DFT results

Task: estimate the AM05 result for ordered Sr0.5Ca0.5PdAg in #44 (remark: doubtful: it includes the strain energy of another functional's geometry).
Answer: energy of mixing ΔE_mix (reference states: CaPdAg and SrPdAg, both in space group Imma) 4.001 meV atom⁻¹